Simulation summary

CdZnIn4O8 in R3m, neutral In vacancy (4-fold site), 28-atom cell | HSE06 (remark: doubtful) | calculated widest DOS gap near the Fermi level E<sub>F</sub>: 1.448 eV
LaPt<sub>5</sub>Sb in P-1, neutral antimony vacancy, pure-element reservoirs, 42-atom supercell | PBEsol | energy of formation: 3.2 eV
Ti<sub>3</sub>Co<sub>2</sub> in P4/mmm, cobalt-site nickel (13-fold site), substituted fraction x = 1/16 | PBEsol | ΔE<sub>sub</sub>: 0.1 eV
Au2Ag8In in C2/m | SOGGA | electronic density of states near the Fermi level (within about 0.4 eV): 0.276 states/eV per atom
Mg<sub>2</sub>CuGa<sub>8</sub> in Cmmm | LDA | electronic density of states near the Fermi level (within about 0.4 eV): 0.356 states/eV per atom
V2AlC, (11-20) film, about 7 Å thick (on the ordered crystal's own axes), with Sn for the outermost Al | optPBE-vdW | calculated E<sub>gap</sub>: 0.0 eV
HfSi<sub>2</sub>C<sub>3</sub> in Imm2 | HISS | calculated minimum direct energy gap: 1.615 eV
Li₂Te₃U(010) surface in C2/m, 19.1 Å film | PBEsol | mean nearest-neighbour distance: 2.902 Å | extent of the slab's atomic coordinates along the surface normal: 17.40 Å | shortest interatomic distance: 2.782 Å